DFT results

Hg$_4$Mg$_2$S$_5$Se (P1) by optB88-vdW (remark: doubtful: it includes the strain energy of another functional's geometry) → formation energy referenced to the Cm phases of MgHg$_2$S$_3$ and MgHg$_2$Se$_3$ 5.644 meV per atom